Simulation summary

Compound & Space group & System & Method & Remark & Result \\
\hline
Hg$_{2}$Zn$_{2}$STe$_{3}$ & Cm & neutral zinc on the mercury site (next to 2 S and 2 Te), calculated in a cell of 32 atoms & optB88-vdW & - & calculated energy separation between the highest filled and lowest empty states 0.045 eV \\
TiP$_{2}$O$_{6}$F$_{2}$ & P$\bar{3}$ & substitutional silicon on the phosphorus site, 1-in-6 replacement & r²SCANh & - & calculated energy separation between the highest filled and lowest empty states 0.000 eV \\
hexagonal YGaO$_{3}$ & P6$_{3}$cm & substitutional beryllium on the gallium site, 1-in-6 replacement & DD-RSH-CAM & - & calculated energy separation between the highest filled and lowest empty states 4.251 eV; total magnetic moment per cell 1 Bohr magnetons; maximum site-projected spin moment 0.729 Bohr magnetons \\
Ba3Mg2Cu2Sb4 & P-3m1 & Bi substituting for Sb (4-fold site), 1 in 16 & AM05 & - & calculated energy separation between the highest filled and lowest empty states 0.194 eV \\
Cd$_{3}$HgS$_{2}$Te$_{2}$ & Amm2 & - & LDA & - & calculated energy separation between the highest filled and lowest empty states 0.031 eV \\
stannite-type Cu$_{2}$CdSnTe$_{4}$ & - & - & HSE12s & - & calculated energy separation between the highest filled and lowest empty states 0.883 eV \\
La$_{2}$Cd$_{2}$PSbO$_{2}$ & P4mm & substitutional tin on the antimony site, 1-in-4 replacement & SCAN+rVV10 & - & calculated energy separation between the highest filled and lowest empty states 0.000 eV \\
MoSTe & P-6m2 & Sb substituting for Te, 1 in 8 & HSE06+D3(BJ) & - & calculated energy separation between the highest filled and lowest empty states 0.000 eV \\
Al$_{2}$SiTe & I$\bar{4}$2d & substitutional germanium on the aluminum site, 1-in-16 replacement & HSE06 & - & calculated energy separation between the highest filled and lowest empty states 0.000 eV \\
ZnIrF$_{6}$ & R$\bar{3}$ & - & r²SCAN0 & - & calculated energy separation between the highest filled and lowest empty states 3.350 eV; maximum site-projected spin moment 0.655 Bohr magnetons \\
M-YTaO$_{4}$ & - & substitutional copper on the tantalum site, 25% Cu doping & r²SCAN+rVV10 & doubtful: the cells may differ in a second way, such as a distortion that only some of them made, so their differences needn't come from the stated change & calculated energy separation between the highest filled and lowest empty states 0.714 eV \\
In$_{6}$AsSb$_{5}$ & P1 & substitutional gallium on the indium site (site 3 of 6), 1-in-18 replacement & HSE06 & - & calculated energy separation between the highest filled and lowest empty states 0.112 eV \\